Simulation summary

HfGe2TiO8 (Pmm2), +3% uniaxial strain along [010]; PET-OMat-S+D3(BJ) (machine-learned potential); volume: 11.4 Å³/atom
ordered TiS0.25Se1.75, freestanding sheet, fixed Sn4SSe7 cell; DFT (PBE); mean distance to the nearest neighbour: 2.497 Å; height between the outermost atoms: 2.856 Å; mean distance from the Ti site to its 6 nearest neighbours: 2.623 Å
KYSi2O6 (P4/mmm), at 4 GPa; PET-OMat-S (machine-learned potential); shear modulus (Hill average): 155.0 GPa; Young's modulus (Hill average): 379.4 GPa; elastic constant C11: 349.0 GPa; elastic constant C12: 156.2 GPa; elastic constant C13: 169.7 GPa; elastic constant C33: 376.7 GPa
WCr3N4 (P-6m2), -1.6% biaxial strain in the (11-20) plane; DFT (PBE) (remark: doubtful); lattice constant a: 2.745 Å; lattice constant c: 10.38 Å; density: 9.575 g/cm³; mean distance to the nearest neighbour: 2.034 Å; shortest distance from W to its first shell of neighbours: 2.097 Å; longest distance from W to its first shell of neighbours: 2.112 Å
CoCuAl intermetallic (I4mm, No. 107), fixed CoAgAl cell; DFT (PBEsol); mean distance to the nearest neighbour: 2.517 Å; mean distance from the Cu site to its 14 nearest neighbours: 2.791 Å
palmierite-type Sr3P2O8, uniaxial strain ∥ [11-20]: +1%; PBE0@PBE; calculated band gap: 8.19 eV
SnSi3 (P3m1), at 1 GPa; GFN1-xTB (tight binding); volume: 23.8 Å³/atom
potassium magnesium antimonide (KMgSb) (P4/nmm, No. 129); DFT-LDA; lowest optical phonon at the zone centre (negative if imaginary): 77.33 cm⁻¹
Ba2MgFe4Sn4 intermetallic (Cmcm, No. 63); DFT (PBE); energy of formation: -0.17 eV/atom
Mn2GaAlGe2 (P4mm); DFT (PBE); density of states at the Fermi level: 0.658 states/eV per atom; spin polarisation near the Fermi level: -49.37 %; largest spin moment on one atom: 1.892 μB
ordered In0.5Ga0.25Al0.25P (P-4m2, No. 115), biaxial ε∥ = -0.5%, (001) plane; DFT (PBEsol); mean electron mass: 0.12 m_e
magnesium zinc oxide (MgZn2O3) (P63mc, No. 186); PBE+D3; energy of formation: -1.88 eV/atom
sodium molybdenum selenide (NaMo3Se3) (P63/m, No. 176), -1.5% equibiaxial strain in (11-20), other strain components zero; DFT (PBE); energy relative to the unstrained cell: 5.407 meV/atom; mean in-plane stress, positive in tension: -2.513 GPa
vanadium ruthenium oxide (VRuO4) (Cmmm, No. 65), uniaxial strain ∥ [001]: +1.2%; CHGNet 0.3.0 (machine-learned potential) (remark: doubtful: it relaxed to a cell whose proportions differ from the given one's by over 8%); volume: 10.7 Å³/atom
TiTaMo4 intermetallic (P2/m, No. 10), biaxial ε∥ = -0.75%, (001) plane; DFT-LDA; volume: 15.3 Å³/atom
Pt6AgZn intermetallic (P4/mmm, No. 123), uniaxial strain ∥ [100]: -1%; PET-OMAD-S (machine-learned potential); energy relative to the unstrained cell: 0.517 meV/atom; uniaxial stress, positive in tension: -1.103 GPa